## Cu2Zn3(SO4)2(OH)6·4H2O (P-1)
r²SCAN+U results
energy of formation: -1.29 eV/atom

## SnCrO2 (P63/mmc)
r²SCAN+U results
energy of formation: -1.76 eV/atom

## CsBiCrCl6 (C2)
r²SCAN+U+rVV10 results
energy of formation: -1.47 eV/atom

## Ca6AgIn2 (P42/mnm)
r2SCAN meta-GGA results
energy of formation: -0.39 eV/atom

## Rh3MnLa2Sb4 (P-4m2)
r2SCAN meta-GGA results
energy of formation: -0.89 eV/atom

## RhRuYbGe2 (I-4m2)
r2SCAN meta-GGA results
energy of formation: -0.78 eV/atom

## Ti6MgS12 (C2/m)
r2SCAN meta-GGA results
energy of formation: -1.56 eV/atom

## AmTh3O8 (R-3m)
r2SCAN meta-GGA results
energy of formation: -3.90 eV/atom

## SrAs2P (C2/m)
r2SCAN meta-GGA results
energy of formation: -0.74 eV/atom

## Pt5Ti3 (Fmmm)
r2SCAN meta-GGA results
energy of formation: -0.95 eV/atom

## TbKFr2I6 (Fm-3m)
r²SCAN+rVV10 results
energy of formation: -1.69 eV/atom

## Ag2Au9Zn4 (P-3m1)
r2SCAN meta-GGA results
energy of formation: -0.10 eV/atom